1. interfacial O vacancy in the SiO2/Si(001) model 2, 2.5 Å from interface 1 in a-SiO2, coordinated by 2 Si: HSE06 (remark: one site in one model; one charge is only metastable; this method missed its lab check; includes rebonding) ΔQ (+1/0) 14.2 amu^½ Å